Formula; Case; Functional; Remark; Result
reaction of adsorbed HfI4 with adsorbed SiH3 to adsorbed HfI3 and adsorbed SiH3I on Si-terminated HfSi(210) (axes b < c < a); -; rev-vdW-DF2; this method puts whole depositions too far uphill; reaction energy (each species adsorbed separately) 0.25 eV
the reaction CH3N* → CH2N* + H* on Al-terminated D023-ZrAl3(110); -; rev-vdW-DF2; not checked against measurements; reaction energy (each species adsorbed separately) 0.23 eV
F-terminated α-Al2O3(0001) (15.3 F/nm²); "ligand transfer F* + TiCl4 → Cl* + TiFCl3, which hands Cl to a top Al atom (originally bonded to 3 O and 3 F; already with 1 Cl in place of as many F), 1.37 nm² surface cell"; r2SCAN+rVV10; "not checked against measurements; a surface atom is also pulled from its site; the product has a lower form"; "reaction energy (from the separated reactants to the separated products) 2.33 eV; desorption energy of the gaseous product 0.71 eV"
Si(100)-(2×1), with one H on each dimer atom; "etch step (*Si)2(*SiH)SiH + F2(g) → (*Si)2SiHF + *SiHF (F2 breaking the Si-Si dimer bond; biaxially strained by +2%), 1.23 nm² cell"; r2SCAN+rVV10; not checked against measurements; "reaction energy (from the separated reactants to the product) -7.92 eV; reaction energy (from the separated reactants to the product, at the best site found) -8.01 eV"
amorphous SiOCN with 11% H (modelled as Si40O40N18C10H14); reaction Si-O + CH3OH → Si-OCH3 + H-O of one molecule with one Si-O bond, mean over 3 typical bonds; r2SCAN+rVV10; "this method missed its lab check on reaction energies; the glass is a bond-switching model; at some sites the attacked bond doesn't fully break"; reaction energy (from the free gas and the empty glass, negative if favourable) 1.42 eV
(111) surface of germanium with every outermost atom terminated by a single hydrogen atom; etch step (*Ge)3GeH + F(g) → (*Ge)3Ge• + HF(g) (F• taking H), 1.25 nm² surface cell; HSE06-D3(BJ)//r2SCAN+rVV10; not checked against measurements; reaction energy (from the separated reactants to the separated products) -2.78 eV
ligand dissociation step Al(N(CH3)2)F2_ads → AlF2_ads + N(CH3)2_ads on the Al-terminated NiAl(100) slab; -; RPBE//rev-vdW-DF2; this method puts whole depositions too far uphill; reaction energy (each species adsorbed separately) 0.18 eV
the reaction CCHCHCHO* → CHCHCHC* + O* on Pt(111); -; r2SCAN+rVV10//rev-vdW-DF2; not checked against measurements; reaction energy (each species adsorbed separately) 0.41 eV